{"formula": "Au4PbSiP4", "sg": "Amm2, No. 38", "xc": "PBEsol", "remark": "doubtful: the cell and its end members may not have kept one structure", "mixing energy relative to Au2PbP2 and Au2SiP2 in the Cmcm structure [meV per atom]": -16.43}